At the r²SCAN+U, an upper bound level, MnLiF3 (space group P3c1) shows an energy gain from the polar distortion of -15.1 meV/atom and a ferroelectric switching barrier of 96.5 meV/atom.
According to r²SCAN+rVV10, an upper bound, Sn5P12S5 (space group Pm) has an energy gain from the polar distortion of 3.1 meV/atom.
According to r²SCAN, an upper bound, RbSbSiO5 (space group Pna21) has an energy gain from the polar distortion of 5.2 meV/atom and a ferroelectric switching barrier of 5.2 meV/atom.